compound & case & theory & length of the newly formed Ga-N bond in the product [Å] & length of the newly formed C-In bond in the product [Å] \\
\hline
clean InN (11-20) facet & reaction Ga(CH3)3(g) → Ga(CH3)2* + CH3* (dissociative adsorption; Ga(CH3)2 goes to the N atom and CH3 to the In atom) at two bonded surface atoms (bare In and bare N), 1.40 nm² cell & r2SCAN+rVV10 & 1.88 & 2.17 \\